Calculated properties

With r²SCAN molecular dynamics, we obtain for one impact of a neutral 6.8 eV Xe atom on clean Pt(111) (45° off normal, 0 K slab, initial line of flight 1.09 and 1.00 Å from two Pt atoms of the top layer, depth z positive into the slab from the outermost host atom) (remark: one trajectory, not a mean) a distance between the projectile and the closest atom at time 118.5 fs of 2.14 Å, a distance between the projectile and the closest atom at time 142 fs of 2.47 Å, a distance between the projectile and the closest atom at time 200 fs of 3.30 Å, a distance between the projectile and the closest atom at time 227.9 fs of 3.50 Å, a distance between the projectile and the closest atom at time 255.7 fs of 3.78 Å and a distance between the projectile and the closest atom at time 311.6 fs of 4.56 Å.
Calculations on one impact of a neutral 15 eV Ar atom on Si(100)-(2×1), with one F on each dimer atom (incident along the normal, on a line that passes 1.31 Å from Si 2.5 Å below the top and 0.63 Å from Si 3.9 Å below the top, slab at 0 K, depths below the host's highest atom, negative above it) with r²SCAN molecular dynamics (remark: one trajectory, not a mean) yield a distance between the projectile and the closest atom at time 265.6 fs of 3.38 Å.
Calculations on one impact of a neutral 25 eV He atom on clean W(100) (incidence ⊥ surface, two top-layer W atoms 1.29 and 1.64 Å off the incident axis, slab T = 0 K, depth from the top host atom (+ below, − above)) with r²SCAN molecular dynamics (remark: one trajectory, not a mean) yield a distance between the projectile and the closest atom at time 12.5 fs of 1.35 Å, a distance between the projectile and the closest atom at time 15.2 fs of 1.22 Å, a distance between the projectile and the closest atom at time 27.4 fs of 1.40 Å, a distance between the projectile and the closest atom at time 37.4 fs of 1.10 Å, a distance between the projectile and the closest atom at time 38.9 fs of 1.32 Å and a distance between the projectile and the closest atom at time 50 fs of 1.21 Å.